Task: estimate the DFT-r2SCAN result for rhombohedral HgSn3S4 [R-3m].
Answer: volume 23.5 Å3/atom